Task: estimate the HSE06+SOC result for valence-band holes in KVO2(SeO4)·3H2O in P2_1, monoclinic (remark: The holes are so heavy that they may hop rather than move in bands, which the calculation assumes).
Answer: max. power factor/τ (T = 300 K) 1.7 ×10¹⁰ W/(m K² s), max. power factor/τ (T = 600 K) 0.99 ×10¹⁰ W/(m K² s) and max. power factor/τ (T = 900 K) 0.94 ×10¹⁰ W/(m K² s)

Q: What does HSE06+SOC give for valence-band holes in AgC5O3NH4S in C2, monoclinic (remark: The holes are so heavy that they may hop rather than move in bands, which the calculation assumes)?
A: The max. power factor/τ (T = 300 K) is 6.6 ×10¹⁰ W/(m K² s), the max. power factor/τ (T = 600 K) is 6.8 ×10¹⁰ W/(m K² s) and the max. power factor/τ (T = 900 K) is 7.4 ×10¹⁰ W/(m K² s).